Simulation summary

Task: estimate the PBEsol+DMFT result for AgCo₇ in Fmm2 (+1% biaxial strain in the (001) plane).
Answer: theoretical E_gap 0.00 eV

Task: estimate the HSE06+D3(BJ) result for ScHSSe in Cmc2₁.
Answer: CBM effective mass 0.88 mₑ

Task: estimate the GGA-PBEsol result for CuPd₃O in Pm-3m.
Answer: bulk elastic modulus 168 GPa

Q: What does PET-OMat-S+D3(BJ) (machine-learned potential) give for metacinnabar (HgS) (-3.6% uniaxial strain along [111], other dimensions held)?
A: The strain energy per atom is 9.375 meV/atom and the σ (uniaxial, tension positive) is -3.238 GPa.

Task: estimate the HSE06+D3 result for CuNCO in P21/m (-1.5% biaxial strain in the (001) plane).
Answer: theoretical E_gap 4.39 eV

Q: What does SevenNet-l3i5 (machine-learned potential) give for Ga₂LiSc₂ in P4/mbm (remark: doubtful: it relaxed to a cell whose proportions differ from the given one's by over 8%)?
A: The stiffness matrix element C44 is 36.84 GPa, the Voigt-Reuss-Hill Poisson ratio ν_VRH is 0.346, the longitudinal sound velocity vl (polycrystalline) is 4.809 km/s, the S-wave velocity of the polycrystalline material is 2.333 km/s and the θD^el is 289.2 K.

Task: estimate the HSE06+D3(BJ) result for C₆H₁₂AgN₂O₈ in P-1 (at 2 GPa) (remark: doubtful: the average over energy may be far from the value at the Fermi level itself, and can even change the other way).
Answer: density of states within about 0.4 eV of the Fermi energy 0.096 states/eV per atom

Q: What does r2SCAN meta-GGA give for RhZr₃ in Pm-3n?
A: The density of states within about 0.2 eV of the Fermi energy is 1.261 states/eV per atom, the stiffness matrix element C11 is 152.8 GPa, the stiffness matrix element C12 is 115.0 GPa and the stiffness matrix element C44 is -39.57 GPa.

Task: estimate the HSE12s result for Pb₃ZnPd₄Sr₂ in P-4m2.
Answer: theoretical E_gap 0.00 eV

Q: What does CHGNet 0.3.0 (machine-learned potential) give for Ruddlesden–Popper Cr₃Sr₄O₁₀ (+0.8% biaxial strain in the (001) plane) (remark: not the ground state)?
A: The mean atomic volume is 12.6 Å³/atom.

Task: estimate the N12-SX result for CuLuSSe in C2/m.
Answer: theoretical E_gap 1.85 eV

Task: estimate the HSE12s result for Cl in Pbca.
Answer: theoretical Eg^dir 4.277 eV and hole effective mass (harmonic mean over directions) 3.857 mₑ